Relaxed structures from a DFT study of P on Ge's site next to a vacancy of Si in SiGe (F-43m); an ordered alloy

They can include metastable forms, forms that only their symmetry keeps from distorting, and reference structures, such as a clean host or a free molecule. Many lattices were held, and may come from another functional. Learned potentials proposed many of the starting structures, and made any amorphous part.

A supercell with the defect (31 Ge, 1 P and 31 Si atoms, charge +1), relaxed in r2SCAN:
63
Lattice="-0.0001 0 -11.0936 11.0935 0 0.0001 0 -11.0935 0" pbc="T T T"
Ge 2.778 -8.311 -11.089
Ge 8.313 -8.313 -11.085
Ge 0.05 -5.513 -11.09
Ge 5.546 -5.545 -11.071
Ge 8.312 -2.778 -11.089
Ge 5.513 -0.05 -11.09
Si 1.506 -4.114 -9.752
Si 4.116 -1.505 -9.751
Si 1.411 -9.744 -9.744
Si 6.919 -9.729 -9.716
Si 4.173 -6.942 -9.694
Si 9.73 -6.918 -9.716
Si 6.944 -4.172 -9.694
Si 9.746 -1.409 -9.745
Ge 0.05 -2.776 -8.354
Ge 2.776 -0.05 -8.353
Ge 8.33 -11.086 -8.336
Ge 5.552 -8.334 -8.315
Ge 11.086 -8.331 -8.336
Ge 8.334 -5.553 -8.315
Ge 2.795 -5.545 -8.321
Ge 5.546 -2.796 -8.321
Si 4.151 -9.73 -6.948
Si 9.705 -9.706 -6.943
Si 1.397 -6.923 -6.944
Si 6.936 -6.936 -6.93
Si 4.172 -4.172 -6.923
Si 9.73 -4.15 -6.948
Si 1.385 -1.385 -6.932
Si 6.923 -1.397 -6.943
Ge 11.087 -11.087 -5.562
Ge 2.782 -8.313 -5.554
Ge 2.778 -2.778 -5.554
Ge 8.313 -2.782 -5.553
Ge 5.53 -11.087 -5.536
Ge 8.318 -8.318 -5.549
Ge 5.552 -5.553 -5.532
Ge 11.086 -5.531 -5.537
Si 1.363 -9.696 -4.169
Si 6.924 -9.706 -4.161
Si 9.705 -6.924 -4.162
Si 9.698 -1.364 -4.169
Si 4.151 -6.918 -4.136
Si 1.41 -4.123 -4.122
Si 6.918 -4.15 -4.136
Si 4.12 -1.408 -4.12
Ge 2.699 -11.088 -2.776
Ge 8.305 -11.088 -2.78
Ge 5.53 -8.331 -2.78
Ge 11.087 -8.303 -2.78
Ge 8.329 -5.531 -2.781
Ge 11.088 -2.704 -2.78
Ge 2.776 -5.513 -2.723
Ge 5.512 -2.775 -2.723
Si 4.122 -9.745 -1.362
Si 9.697 -9.696 -1.411
Si 1.385 -6.934 -1.388
Si 6.923 -6.923 -1.376
Si 9.746 -4.122 -1.364
Si 6.934 -1.385 -1.388
Si 4.114 -4.114 -1.268
Ge 11.088 -11.085 -0.071
P 2.734 -2.732 -0.04

A supercell with the defect (31 Ge, 1 P and 31 Si atoms, charge +1), relaxed in HSE06:
63
Lattice="-0.0001 0 -11.0936 11.0935 0 0.0001 0 -11.0935 0" pbc="T T T"
Ge 2.779 -8.311 -11.088
Ge 8.313 -8.313 -11.084
Ge 0.054 -5.513 -11.088
Ge 5.548 -5.547 -11.068
Ge 8.312 -2.778 -11.088
Ge 5.513 -0.053 -11.088
Si 1.51 -4.116 -9.75
Si 4.116 -1.51 -9.751
Si 1.415 -9.746 -9.745
Si 6.918 -9.73 -9.717
Si 4.174 -6.944 -9.693
Si 9.73 -6.917 -9.717
Si 6.945 -4.173 -9.693
Si 9.748 -1.413 -9.747
Ge 0.054 -2.778 -8.353
Ge 2.778 -0.054 -8.353
Ge 8.332 -11.088 -8.338
Ge 5.554 -8.336 -8.313
Ge 11.087 -8.332 -8.338
Ge 8.336 -5.554 -8.313
Ge 2.798 -5.548 -8.319
Ge 5.547 -2.799 -8.319
Si 4.15 -9.73 -6.949
Si 9.703 -9.703 -6.946
Si 1.397 -6.923 -6.943
Si 6.935 -6.935 -6.931
Si 4.174 -4.173 -6.922
Si 9.73 -4.149 -6.949
Si 1.385 -1.385 -6.933
Si 6.923 -1.397 -6.944
Ge 11.086 -11.086 -5.566
Ge 2.783 -8.313 -5.553
Ge 2.778 -2.778 -5.555
Ge 8.313 -2.783 -5.553
Ge 5.529 -11.088 -5.535
Ge 8.318 -8.318 -5.549
Ge 5.553 -5.554 -5.53
Ge 11.088 -5.529 -5.535
Si 1.355 -9.692 -4.174
Si 6.921 -9.703 -4.163
Si 9.703 -6.921 -4.164
Si 9.692 -1.356 -4.174
Si 4.149 -6.917 -4.136
Si 1.414 -4.12 -4.12
Si 6.917 -4.149 -4.136
Si 4.12 -1.413 -4.119
Ge 2.695 -11.084 -2.781
Ge 8.301 -11.086 -2.78
Ge 5.528 -8.332 -2.779
Ge 11.086 -8.3 -2.78
Ge 8.331 -5.529 -2.779
Ge 11.083 -2.699 -2.784
Ge 2.778 -5.513 -2.719
Ge 5.513 -2.777 -2.719
Si 4.12 -9.747 -1.359
Si 9.692 -9.691 -1.418
Si 1.385 -6.933 -1.388
Si 6.923 -6.923 -1.376
Si 9.747 -4.12 -1.359
Si 6.934 -1.385 -1.387
Si 4.116 -4.115 -1.263
Ge 11.084 -11.081 -0.075
P 2.735 -2.736 -0.038

A supercell with the defect (31 Ge, 1 P and 31 Si atoms, charge +1), relaxed in PBEsol:
63
Lattice="-0.0001 0 -11.0936 11.0935 0 0.0001 0 -11.0935 0" pbc="T T T"
Ge 2.778 -8.313 -11.088
Ge 8.316 -8.316 -11.084
Ge 0.051 -5.511 -11.092
Ge 5.539 -5.539 -11.076
Ge 8.315 -2.779 -11.088
Ge 5.511 -0.051 -11.092
Si 1.506 -4.101 -9.765
Si 4.102 -1.506 -9.765
Si 9.753 -1.406 -9.751
Si 1.408 -9.751 -9.749
Si 6.918 -9.732 -9.716
Si 4.173 -6.94 -9.694
Si 9.733 -6.917 -9.716
Si 6.941 -4.172 -9.694
Ge 0.052 -2.775 -8.356
Ge 2.775 -0.052 -8.356
Ge 8.333 -11.086 -8.338
Ge 5.551 -8.333 -8.315
Ge 11.085 -8.334 -8.338
Ge 8.333 -5.552 -8.316
Ge 2.791 -5.539 -8.327
Ge 5.539 -2.792 -8.327
Si 4.151 -9.732 -6.948
Si 9.707 -9.708 -6.94
Si 1.399 -6.922 -6.944
Si 6.937 -6.937 -6.929
Si 4.172 -4.172 -6.925
Si 9.732 -4.15 -6.949
Si 1.385 -1.385 -6.93
Si 6.922 -1.399 -6.944
Ge 11.088 -11.089 -5.556
Ge 2.783 -8.316 -5.551
Ge 2.778 -2.779 -5.552
Ge 8.315 -2.784 -5.551
Ge 5.529 -11.086 -5.534
Ge 8.318 -8.319 -5.548
Ge 5.551 -5.552 -5.534
Ge 11.085 -5.529 -5.534
Si 1.371 -9.705 -4.161
Si 6.927 -9.708 -4.159
Si 9.707 -6.926 -4.159
Si 9.706 -1.373 -4.161
Si 4.15 -6.917 -4.134
Si 6.917 -4.15 -4.135
Si 1.405 -4.117 -4.114
Si 4.116 -1.406 -4.113
Ge 8.311 -11.089 -2.778
Ge 5.529 -8.333 -2.782
Ge 11.089 -8.31 -2.778
Ge 8.332 -5.529 -2.781
Ge 2.775 -5.511 -2.722
Ge 5.511 -2.775 -2.721
Ge 0.035 -2.662 -2.738
Ge 2.662 -0.031 -2.738
Si 4.118 -9.75 -1.365
Si 9.706 -9.705 -1.402
Si 1.385 -6.936 -1.388
Si 6.923 -6.922 -1.374
Si 9.752 -4.117 -1.368
Si 6.937 -1.385 -1.388
Si 4.102 -4.102 -1.267
P 2.692 -2.693 -0.081
Ge 0.036 -0.033 -0.112

A supercell with the defect (31 Ge, 1 P and 31 Si atoms, charge +1), relaxed in RPBE:
63
Lattice="-0.0001 0 -11.0936 11.0935 0 0.0001 0 -11.0935 0" pbc="T T T"
Ge 2.777 -8.314 -11.089
Ge 8.319 -8.319 -11.083
Ge 5.54 -5.54 -11.075
Ge 8.316 -2.777 -11.09
Si 1.404 -9.76 -9.761
Si 1.509 -4.099 -9.767
Si 4.1 -1.509 -9.766
Si 9.762 -1.402 -9.763
Si 6.917 -9.734 -9.718
Si 4.173 -6.943 -9.693
Si 9.734 -6.916 -9.718
Si 6.944 -4.173 -9.694
Ge 0.052 -2.773 -8.36
Ge 2.773 -0.052 -8.359
Ge 8.337 -11.088 -8.344
Ge 5.552 -8.335 -8.315
Ge 11.087 -8.337 -8.344
Ge 8.335 -5.553 -8.315
Ge 2.791 -5.54 -8.326
Ge 5.541 -2.793 -8.326
Si 9.734 -4.148 -6.951
Si 4.149 -9.733 -6.95
Si 9.707 -9.707 -6.943
Si 1.398 -6.925 -6.942
Si 6.937 -6.937 -6.929
Si 4.173 -4.173 -6.922
Si 1.385 -1.384 -6.93
Si 6.925 -1.398 -6.942
Ge 11.086 -11.087 -5.557
Ge 2.777 -2.777 -5.551
Ge 5.523 -11.088 -5.53
Ge 2.783 -8.319 -5.548
Ge 8.318 -8.318 -5.549
Ge 5.552 -5.553 -5.532
Ge 11.087 -5.523 -5.531
Ge 8.319 -2.784 -5.548
Si 1.37 -9.71 -4.156
Si 6.924 -9.707 -4.16
Si 9.706 -6.923 -4.16
Si 9.711 -1.373 -4.155
Si 4.149 -6.916 -4.132
Si 1.402 -4.105 -4.106
Si 6.916 -4.148 -4.133
Si 4.104 -1.402 -4.104
Ge 8.309 -11.087 -2.78
Ge 5.523 -8.337 -2.779
Ge 11.086 -8.308 -2.78
Ge 8.336 -5.523 -2.779
Ge 2.773 -5.507 -2.722
Ge 5.507 -2.773 -2.721
Ge 0.063 -2.622 -2.709
Ge 2.622 -0.06 -2.709
Si 4.107 -9.759 -1.369
Si 9.711 -9.71 -1.402
Si 1.385 -6.935 -1.389
Si 6.925 -6.925 -1.375
Si 9.761 -4.106 -1.371
Si 6.937 -1.384 -1.389
Si 4.1 -4.1 -1.264
Ge 0.065 -0.062 -0.154
P 2.692 -2.691 -0.082
Ge 0.052 -5.507 0
Ge 5.508 -0.052 0
